Simulation summary

Task: estimate the HSE06 on r2SCAN geometries result for interstitial Co at the Frank partial of interstitial type in Si (Fd-3m, cubic) (Burgers vector 1/3⟨111⟩, line along ⟨110⟩, fault plane (111), core structure: 5/7 ring, with every atom fourfold, one defect per 15.4 Å of line) (remark: the same calculation in r2SCAN missed its lab check).
Answer: binding energy to the dislocation (positive = attractive) at a Fermi level 0.19 eV above the VBM 0.17 eV and binding energy to the dislocation (positive = attractive) at a Fermi level 0.8 eV above the VBM 0.48 eV